Computed values

At the r2SCAN+rVV10//rev-vdW-DF2 level, (CH₃)₃CNH₂* dissociation to CH₃C(CH₂)(CH₃)NH₂* and H* on the Rh(111) surface at a Cp precoverage of 1.9 nm⁻² (1.57 nm² of surface per periodic cell) (remark: the same calculation in rev-vdW-DF2 missed its lab check on clean surfaces' barriers; the slab's lower magnetic state isn't used; the clean surface's cell may differ in width) shows a TS energy shift, covered minus clean surface, gas-referenced of 0.36 eV.
At the RPBE//rev-vdW-DF2 level, AlH(CH₃)₂* dissociation to Al(CH₃)₂* and H* on the Al/Sc-terminated Al₃Sc(111) surface at a preadsorbed N(CH₃)₂ coverage of 4.3 nm⁻² (1.16 nm² of surface per periodic cell) (remark: it binds differently on the clean surface) shows a TS energy shift, covered minus clean surface, gas-referenced of 0.89 eV.
At the r2SCAN+rVV10//rev-vdW-DF2 level, the splitting of surface-bound SiCl₄ into adsorbed SiCl₃ and one chlorine adatom on the silicon-terminated (112) face of tetragonal WSi₂ precovered with 7.2 nitrogen atoms per square nanometer (1.24 nm² of surface per periodic cell) (remark: the same calculation in rev-vdW-DF2 missed its lab check on clean surfaces' barriers; the barrier may be too high, as the path starts above the reactants' lowest state; the saddle has no imaginary mode on a rigid slab; the surface itself rearranges; the layer rearranges into a higher form than its reference, and a lower one may exist; the clean surface's value is doubtful) shows a TS energy shift, covered minus clean surface, gas-referenced of 0.87 eV.
At the optB88-vdW//rev-vdW-DF2 level, the dissociation SiHCl₃* → SiCl₃* + H* on the mixed Ru/Si-terminated RuSi(110) surface (CsCl structure) precovered with 3.1 PF₃ per nm² (0.97 nm² of surface per periodic cell) (remark: the same calculation in rev-vdW-DF2 missed its lab check on clean surfaces' barriers; the clean surface's value is doubtful) shows a TS energy shift, covered minus clean surface, gas-referenced of 0.23 eV.
At the rev-vdW-DF2 level, the reaction AlCl3* → AlCl2* + Cl* on Al-terminated θ-CuAl2(001) precovered with 2.2 hfac per nm² (1.83 nm² cell, hfac: hexafluoroacetylacetonate) (remark: this method missed its lab check on clean surfaces' barriers; the surface itself rearranges; counts from the reactant's rearranged layer; the search may have missed a lower arrangement of the layer; the clean surface's cell may differ in width) shows a TS energy shift, covered minus clean surface, gas-referenced of 0.73 eV.
At the r2SCAN+rVV10//rev-vdW-DF2 level, the reaction O₂* → 2 O* on Ir(111) precovered with 2.5 Me-amd per nm² (1.61 nm² cell, Me-amd: N,N'-dimethylacetamidinate) (remark: the same calculation in rev-vdW-DF2 missed its lab check on clean surfaces' barriers; the clean surface's cell may differ in width) shows a TS energy shift, covered minus clean surface, gas-referenced of -0.42 eV.
At the r2SCAN+rVV10//rev-vdW-DF2 level, SiH₂I₂* → SiH₂I* + I* on Cl-precovered, Si-terminated NbSi₂(101̄2) (9.1 Cl/nm²) (1.53 nm² of surface per periodic cell) (remark: the same calculation in rev-vdW-DF2 missed its lab check on clean surfaces' barriers; the layer has a lower arrangement that the search missed; the surface itself rearranges; counts from the reactant's rearranged layer; the top may be too high, as its layer is in a higher form than the reactant's; the search may have missed a lower arrangement of the layer; may include a further rebuilding of the surface; it binds differently on the clean surface) shows a TS energy shift, covered minus clean surface, gas-referenced of 4.40 eV.
At the optB88-vdW//rev-vdW-DF2 level, the reaction Mo((CH3)3CN)2Cl2* → Mo((CH3)3CN)2Cl* + Cl* on Mo(110) precovered with 2.3 (CH3)3CN per nm² (1.75 nm² cell) (remark: the same calculation in rev-vdW-DF2 missed its lab check on clean surfaces' barriers; the saddle has no imaginary mode on a rigid slab; the clean surface's value is doubtful) shows a TS energy shift, covered minus clean surface, gas-referenced of 1.86 eV.
At the r2SCAN+rVV10//rev-vdW-DF2 level, the reaction Ru(chd)(CO)3* → Ru(cyclo[CH2CHCHCHCHCH])(CO)3* + H* on Al-terminated RuAl(100) precovered with 22.3 Ru per nm² (1.61 nm² cell, chd: 1,3-cyclohexadiene) (remark: the same calculation in rev-vdW-DF2 missed its lab check on clean surfaces' barriers; may include the slab's own magnetism; the program warned about an electronic state; the layer rearranges into a higher form than its reference, and a lower one may exist; the search may have missed a lower arrangement of the layer; it binds differently on the clean surface; further bonds break past the saddle) shows a TS energy shift, covered minus clean surface, gas-referenced of -4.69 eV.
According to r2SCAN+rVV10//rev-vdW-DF2, the elementary step Ti(N(CH₃)₂)4* → Ti(N(CH₃)₂)3* + N(CH₃)₂* on an I-precovered (5.5 nm⁻²) Si-terminated C54-TiSi₂(111) slab (1.82 nm² of surface per periodic cell) (remark: the same calculation in rev-vdW-DF2 missed its lab check on clean surfaces' barriers; the barrier may be too high, as the path starts above the reactants' lowest state; the layer rearranges into a higher form than its reference, and a lower one may exist; the clean surface was searched harder than the layer; it binds differently on the clean surface) has a TS energy shift, covered minus clean surface, gas-referenced of 1.10 eV.
According to rev-vdW-DF2, the reaction Ni(CH2CHCH2)(Cp)* → Ni(CH2CHCH2)* + (Cp)* on Ni-terminated δ-Ni2Si(100) (axes b < a < c) precovered with 13.4 Si per nm² (1.05 nm² of surface per periodic cell) (remark: this method missed its lab check on clean surfaces' barriers; DFT didn't follow the whole path; it binds differently on the clean surface) has a TS energy shift, covered minus clean surface, gas-referenced of 1.19 eV.
At the r2SCAN+rVV10//rev-vdW-DF2 level, the reaction RuCl2(CO)3* + Zn* → RuCl(CO)3* + ZnCl* on Ru(0001) precovered with 15.7 Zn per nm² (1.59 nm² cell) (remark: the same calculation in rev-vdW-DF2 missed its lab check on clean surfaces' barriers; the clean surface's cell may differ in width; the clean surface's value is doubtful; it binds differently on the clean surface) shows a TS energy shift, covered minus clean surface, gas-referenced of 3.42 eV.
According to r2SCAN+rVV10//rev-vdW-DF2, the reaction Ni(iPr-dad)2* → Ni(iPr-dad)* + iPr-dad* on Ni/Si-terminated NiSi(111) precovered with 3.9 Cl per nm² (1.54 nm² cell, iPr-dad: 1,4-diisopropyl-1,4-diazabutadiene) (remark: the same calculation in rev-vdW-DF2 missed its lab check on clean surfaces' barriers; the search may have missed a lower arrangement of the layer; the clean surface's value is doubtful; it binds differently on the clean surface) has a TS energy shift, covered minus clean surface, gas-referenced of 1.88 eV.
According to rev-vdW-DF2, the reaction MoO2Br2* + Si* → MoO2Br* + SiBr* on Si-terminated tetragonal MoSi2(112) precovered with 16.9 Si per nm² (1.24 nm² cell) (remark: this method missed its lab check on clean surfaces' barriers; the layer has a lower arrangement that the search missed; the surface itself rearranges; the clean surface was searched harder than the layer) has a TS energy shift, covered minus clean surface, gas-referenced of 0.30 eV.
According to r2SCAN+rVV10//rev-vdW-DF2, SiH₃Cl* → SiH₂Cl* + H* on CoSi₂(111), Si-terminated, 3.6 CO nm⁻² precoverage (1.12 nm² of surface per periodic cell) (remark: the same calculation in rev-vdW-DF2 missed its lab check on clean surfaces' barriers; DFT didn't follow the whole path; the clean surface's value is doubtful; it binds differently on the clean surface) has a TS energy shift, covered minus clean surface, gas-referenced of 0.46 eV.
At the r2SCAN+rVV10//rev-vdW-DF2 level, the transfer of one iodine atom from AlI₃* to the surface, leaving AlI₂*, on Cl-modified IrAl(110) (Al/Ir-terminated, 7.8 preadsorbed Cl/nm²) (1.02 nm² of surface per periodic cell) (remark: the same calculation in rev-vdW-DF2 missed its lab check on clean surfaces' barriers; the barrier may be too high, as the path starts above the reactants' lowest state; the saddle is mainly another motion than the bond's breaking; it binds differently on the clean surface) shows a TS energy shift, covered minus clean surface, gas-referenced of 3.05 eV.
According to r2SCAN+rVV10//rev-vdW-DF2, the Si₂H₆* → SiH₃SiH₂* + H* elementary reaction on Si-terminated IrSi ((011) facet, axes b < a < c) with an Si precoverage of 7.6 per nm² (1.57 nm² of surface per periodic cell) (remark: the same calculation in rev-vdW-DF2 missed its lab check on clean surfaces' barriers; it binds differently on the clean surface) has a TS energy shift, covered minus clean surface, gas-referenced of 0.06 eV.
At the r2SCAN+rVV10//rev-vdW-DF2 level, the reaction Pt(CH3)2(CO)2* → Pt(CH3)(CO)2* + CH3* on Si-terminated PtSi(011) (axes b < a < c) precovered with 5.7 Cl per nm² (1.58 nm² of surface per periodic cell) (remark: the same calculation in rev-vdW-DF2 missed its lab check on clean surfaces' barriers; it binds differently on the clean surface) shows a TS energy shift, covered minus clean surface, gas-referenced of 2.78 eV.
At the optB88-vdW//rev-vdW-DF2 level, AlCl₃* dissociation to AlCl₂* and Cl* on the Al/Ni-terminated NiAl(110) surface at a preadsorbed CO coverage of 8.5 nm⁻² (0.94 nm² of surface per periodic cell) (remark: the same calculation in rev-vdW-DF2 missed its lab check on clean surfaces' barriers; the barrier may be too high, as the path starts above the reactants' lowest state; the saddle has no imaginary mode on a rigid slab; it binds differently on the clean surface) shows a TS energy shift, covered minus clean surface, gas-referenced of 0.95 eV.
According to RPBE//rev-vdW-DF2, SiHCl₃* → SiHCl₂* + Cl* on Mo₃Si(110), Si-terminated, 3.0 CO nm⁻² precoverage (1.35 nm² of surface per periodic cell) (remark: DFT didn't follow the whole path; the clean surface's value is doubtful) has a TS energy shift, covered minus clean surface, gas-referenced of 0.21 eV.
According to rev-vdW-DF2, the reaction Ti(N(CH3)2)2Cl2* → Ti(CH3NCH2)(N(CH3)2)Cl2* + H* on Al-terminated Al3Ti(110) precovered with 17.1 Al per nm² (1.4 nm² cell) (remark: this method missed its lab check on clean surfaces' barriers; it binds differently on the clean surface) has a TS energy shift, covered minus clean surface, gas-referenced of 0.98 eV.
At the r2SCAN+rVV10//rev-vdW-DF2 level, the dissociation of SiH₃CH₃* into CH₃* and SiH₃* on the Si-terminated NiSi₂(111) slab precovered by CH₂CHCH₂ at 5.2 per nm² (1.15 nm² of surface per periodic cell) (remark: the same calculation in rev-vdW-DF2 missed its lab check on clean surfaces' barriers; the layer has a lower arrangement that the search missed; the barrier may be too high, as the path starts above the reactants' lowest state; the layer rearranges into a higher form than its reference, and a lower one may exist; the search may have missed a lower arrangement of the layer; it binds differently on the clean surface) shows a TS energy shift, covered minus clean surface, gas-referenced of 1.63 eV.
According to optB88-vdW//rev-vdW-DF2, the reaction Ti(N(CH3)2)2Cl2* → Ti(N(CH3)2)2Cl* + Cl* on Al-terminated γ-TiAl(110) precovered with 5.8 C2H5 per nm² (1.37 nm² of surface per periodic cell) (remark: the same calculation in rev-vdW-DF2 missed its lab check on clean surfaces' barriers; the barrier may be too high, as the path starts above the reactants' lowest state; the surface itself rearranges; the program warned about an electronic state; the layer rearranges into a higher form than its reference, and a lower one may exist; may include a further rebuilding of the surface; it binds differently on the clean surface) has a TS energy shift, covered minus clean surface, gas-referenced of 2.29 eV.
According to RPBE//rev-vdW-DF2, the reaction H2* + I* → HI* + H* on Al-terminated Al3Ta(110) precovered with 6.5 I per nm² (1.4 nm² of surface per periodic cell) (remark: the layer has a lower arrangement that the search missed; the layer rearranges into a higher form than its reference, and a lower one may exist; only an estimate, as no saddle converged) has a TS energy shift, covered minus clean surface, gas-referenced of 1.36 eV.